DFT results

compound	case	theory	remark	result
clean Ru(0001)	reaction [C4H9S]* + HfCp2Me2 → Me* + [C4H9S]Hf(C5H5)2Me (HfCp2Me2 = bis(cyclopentadienyl)dimethylhafnium) at a full inhibitor layer of butanethiol (bound by BuSH → C4H9S* + ½ H2; 5.7 per nm²), less one molecule per cell,, A = 1.57 nm² per cell	optB88-vdW//r2SCAN+rVV10	not checked against measurements	reaction energy to the adsorbed products, relative to the separated reactants 2.41 eV
methylated amorphous SiO2 (a model of SiOCH), with 2.8 Si-CH3 and 1.4 OH per nm²	reaction O-[C3H9Si]* + Ir(MeCp)(chd) → O-Ir(chd)* + [C3H9Si]MeCp (Ir(MeCp)(chd) = (1,3-cyclohexadiene)(methylcyclopentadienyl)iridium) at a full inhibitor layer of (dimethylamino)trimethylsilane (bound by SiMe3(NMe2) + H* → SiC3H9* + C2H7N; 0.7 per nm²), 1.45 nm² cell	r2SCAN+rVV10	not checked against measurements; one patch of a glass that a learned potential made; the slab may have a lower form	reaction energy to the adsorbed products, relative to the separated reactants 2.45 eV; ΔE, separated reactants → separated products 2.65 eV
Si(100)-(2×1), with one NH2 and one H on each dimer, and every NH2 on the same side of the row	reaction N-H* + HfCl4 → N-HfCl3* + HCl, 1.18 nm² cell	HSE06-D3(BJ)//r2SCAN+rVV10	not checked against measurements; the adsorbed by-product has given its proton to another atom	reaction energy to the adsorbed products, relative to the separated reactants -0.91 eV; byproduct desorption energy, E_des 1.19 eV
clean TiN(100)	reaction Ru(tmm)(CO)3 → Ru(tmm)(CO)2* + CO* (Ru(tmm)(CO)3 = tricarbonyl(trimethylenemethane)ruthenium) at a full inhibitor layer of isopropanol (bound by iPrOH → C3H7O* + ½ H2; 5.0 per nm²), less one molecule per cell,, A = 1.78 nm² per cell	optB88-vdW//r2SCAN+rVV10	not checked against measurements	reaction energy to the adsorbed products, relative to the separated reactants 0.29 eV
bare amorphous Al2O3	reaction Ru(tmm)(CO)3 → Ru(tmm)(CO)2* + CO (Ru(tmm)(CO)3 = tricarbonyl(trimethylenemethane)ruthenium) at a full inhibitor layer of (dimethylamino)trimethylsilane (bound by SiMe3(NMe2) → SiC4H12N* + CH3*; 0.9 per nm²), 1.11 nm² cell	HSE06-D3(BJ)//r2SCAN+rVV10	not checked against measurements; one patch of a glass that a learned potential made	reaction energy to the adsorbed products, relative to the separated reactants 0.42 eV
O-precovered W(110) (θ = 0.5 ML, threefold hollows, 2×1 structure)	reaction Hf(NMe2)4 → Hf(NMe2)3* + NMe2* (Hf(NMe2)4 = tetrakis(dimethylamido)hafnium) at a full inhibitor layer of aniline (bound by aniline → C6H6N* + ½ H2; 3.5 per nm²), less one molecule per cell,, A = 1.70 nm² per cell	rev-vdW-DF2//r2SCAN+rVV10	not checked against measurements	reaction energy to the adsorbed products, relative to the separated reactants -0.18 eV
amorphous RuO2 film on Ru(0001) bearing 3.8 OH/nm² (model of the native oxide on Ru)	reaction Hf(NMe2)4 → C8H23HfN4* + H* (by C-H scission; Hf(NMe2)4 = tetrakis(dimethylamido)hafnium) at a full inhibitor layer of butanethiol (bound by BuSH + OH* → C4H9S* + H2O; 3.8 per nm²), less one molecule per cell,, A = 1.57 nm² per cell	rev-vdW-DF2//r2SCAN+rVV10	not checked against measurements; its electronic state is in doubt; one patch of a glass that a learned potential made; the reference layer relaxed to a lower form	reaction energy to the adsorbed products, relative to the separated reactants -0.17 eV
hydroxylated monoclinic ZrO2(-111), with 4.5 bridging OH per nm², carrying the product of Mo(PhEt)2 → Mo(PhEt)* + PhEt	reaction Mo(PhEt)* + H2 → Mo(H2)* + PhEt (with the co-reactant's H-H bond parted), 1.33 nm² cell	r2SCAN+rVV10	not checked against measurements; the precursor's own reaction is doubtful	ΔE, separated reactants → separated products 1.70 eV; overall energy change from isolated reactants to isolated products (with annealing of the surface) 1.54 eV
bare NiAl(110)	reaction C4H9S* → C4H9* + S* at a full inhibitor layer of butanethiol (bound by BuSH → C4H9S* + ½ H2; 6.5 per nm²), 0.92 nm² cell	optB88-vdW//r2SCAN+rVV10	r2SCAN+rVV10 missed its lab check on layers' densities and losses; the products may lie far above their lowest places	energy change of reaction, with the products still adsorbed 0.55 eV
Cu(100), with half a layer of Cl in fourfold hollows (c(2×2))	reaction HfCl4 → HfCl4 (which only trades Cl with the surface, and is left with no bond to it), 1.01 nm² cell	optB88-vdW//r2SCAN+rVV10	not checked against measurements; a product has no bond to the surface, and might desorb	reaction energy to the adsorbed products, relative to the separated reactants -0.53 eV
(0001) facet of hexagonal La2O3 bearing 10.0 hydroxyl (OH) groups per square nanometer	reaction O-H* + Ru(dmbd)(CO)3 → O-Ru(CO)3(dmbd·H)* (Ru(dmbd)(CO)3 = tricarbonyl(2,3-dimethylbutadiene)ruthenium), A = 1.20 nm² per cell	HSE06-D3(BJ)//r2SCAN+rVV10	not checked against measurements; other bonds change too; the slab has a lower form; the surface has many forms, and lower ones may exist	reaction energy to the adsorbed products, relative to the separated reactants 0.35 eV
bare Si-Co-Si-terminated CoSi2(111) surface	reaction Mo(CO)6 → Mo(CO)5* + CO*, A = 1.10 nm² per cell	rev-vdW-DF2//r2SCAN+rVV10	not checked against measurements; other bonds change too	reaction energy from the separated reactants to the adsorbed products, with the surface annealed -1.26 eV
a-HfO2 (6.7 OH/nm²)	reaction O-H* + HfCl4 → O-HfCl3* + HCl at a full inhibitor layer of 1,3-dimethylimidazol-2-ylidene (bound by IMe + H* → C5H9N2*; 0.8 per nm²), A = 1.19 nm² per cell	ωB97M-V//r2SCAN+rVV10	not checked against measurements; one patch of a glass that a learned potential made	ΔE, separated reactants → separated products -1.44 eV
Mo(110), with half a layer of O in threefold hollows (2×1)	reaction HfCl4 → HfCl3* + Cl* at a full inhibitor layer of (dimethylamino)trimethylsilane (bound by SiMe3(NMe2) → SiC3H9* + C2H6N*; 1.1 per nm²), 1.82 nm² cell	r2SCAN+rVV10	not checked against measurements	reaction energy to the adsorbed products, relative to the separated reactants -1.65 eV
a-MoO3 surface (4.1 OH nm⁻²) representing the native oxide of molybdenum	reaction RuCp2 → C10H9Ru* + H* (by C-H scission, and then H2O leaves to the gas, taking the surface's OH with it; RuCp2 = bis(cyclopentadienyl)ruthenium), A = 1.46 nm² per cell	optB88-vdW//r2SCAN+rVV10	not checked against measurements; a structure isn't fully relaxed; one patch of a glass that a learned potential made; the path was followed in a higher electronic state	reaction energy to the adsorbed products, relative to the separated reactants -1.09 eV; byproduct desorption energy, E_des 1.67 eV
clean Co(0001)	reaction Co(CO)3(NO) → Co(CO)2(NO)* + CO*, A = 0.84 nm² per cell	RPBE//r2SCAN+rVV10	not checked against measurements	reaction energy to the adsorbed products, relative to the separated reactants -0.64 eV
wurtzite CoO(0001) with 5.7 bridging OH per nm² (a model of cobalt's native oxide)	reaction Ru(tmm)(CO)3 → C7H5O3Ru* + H* (by C-H scission, and then H2O leaves to the gas; Ru(tmm)(CO)3 = tricarbonyl(trimethylenemethane)ruthenium) at a full inhibitor layer of aniline (bound by aniline + OH* → C6H6N* + H2O; 3.6 per nm²), less one molecule per cell,, 1.40 nm² cell	rev-vdW-DF2//r2SCAN+rVV10	not checked against measurements; other bonds change too; this method nearly closes the oxide's gap	reaction energy to the adsorbed products, relative to the separated reactants 0.56 eV; ΔE, separated reactants → separated products 1.07 eV
a-Si3N4 slab terminated by NH2 (4.3 nm⁻²) and NH (4.3 nm⁻²)	reaction [C6H5O]* + Ru(tmm)(CO)3 → [C6H5O]Ru(tmm)(CO)2* + CO (Ru(tmm)(CO)3 = tricarbonyl(trimethylenemethane)ruthenium) at a full inhibitor layer of phenol (bound by phenol → C6H5O* + H*; 1.7 per nm²), less one molecule per cell,, A = 1.16 nm² per cell	HSE06-D3(BJ)//r2SCAN+rVV10	not checked against measurements; its edge-sharing tetrahedra may be unusually reactive; one patch of a glass that a learned potential made; the slab has a lower form	reaction energy to the adsorbed products, relative to the separated reactants 0.88 eV; ΔE, separated reactants → separated products 1.21 eV
OH/H2O-terminated GaN(0001), with OH on 3/4 and H2O on 1/4 of the topmost Ga atoms	reaction MoCl5 → MoCl5* (in which the surface's O-H bond parts), A = 1.05 nm² per cell	r2SCAN+rVV10	not checked against measurements; the polar slab has an unscreened field; the slab has a lower form	reaction energy to the adsorbed products, relative to the separated reactants -1.44 eV
bare W-terminated WC(0001)	reaction MoCl5 → MoCl4* + Cl* at a full inhibitor layer of (dimethylamino)trimethylsilane (bound by SiMe3(NMe2) → SiC4H12N* + CH3*; 1.1 per nm²), A = 0.88 nm² per cell	optB88-vdW//r2SCAN+rVV10	not checked against measurements; other bonds change too	reaction energy to the adsorbed products, relative to the separated reactants -4.54 eV
bare Ir(111)	reaction Ru(EtCp)2 → Ru(EtCp)* + EtCp* (Ru(EtCp)2 = bis(ethylcyclopentadienyl)ruthenium) at a full inhibitor layer of aniline (bound by aniline → aniline*; 1.3 per nm²), 1.59 nm² cell	r2SCAN+rVV10	not checked against measurements	reaction energy to the adsorbed products, relative to the separated reactants -2.11 eV
amorphous WO3 with 4.1 OH per nm² (a model of tungsten's native oxide)	reaction MoCl5 → MoCl4* + Cl* at a full inhibitor layer of ethanol (bound by EtOH + OH* → C2H5O* + H2O; 3.4 per nm²), less one molecule per cell,, 1.46 nm² cell	optB88-vdW//r2SCAN+rVV10	not checked against measurements; one patch of a glass that a learned potential made	reaction energy to the adsorbed products, relative to the separated reactants -1.11 eV
clean Rh(111)	reaction HfCl4 → HfCl3* + Cl* at a full inhibitor layer of (dimethylamino)trimethylsilane (bound by SiMe3(NMe2) → SiC5H14N* + ½ H2; 2.0 per nm²), A = 0.99 nm² per cell	rev-vdW-DF2//r2SCAN+rVV10	not checked against measurements; its electronic state is in doubt; r2SCAN+rVV10's magnetism here may be an artefact; the inhibitors move aside, over an unknown barrier	reaction energy to the adsorbed products, relative to the separated reactants -1.16 eV
dimerized (100) face of Si0.5Ge0.5 (2×1 reconstruction, every dimer atom singly H-terminated)	reaction MoO2Cl2 → MoO2Cl* + Cl* (opening one of the surface's Si-Ge bonds), A = 1.22 nm² per cell	r2SCAN+rVV10	not checked against measurements; one random arrangement of the alloy	reaction energy to the adsorbed products, relative to the separated reactants -0.15 eV
bare Pt(111)	reaction MoO2(acac)2 → MoO2(acac)* + acac* (MoO2(acac)2 = bis(acetylacetonato)dioxomolybdenum), 1.67 nm² cell	rev-vdW-DF2//r2SCAN+rVV10	not checked against measurements; a structure isn't fully relaxed; its electronic state is in doubt	reaction energy to the adsorbed products, relative to the separated reactants -1.50 eV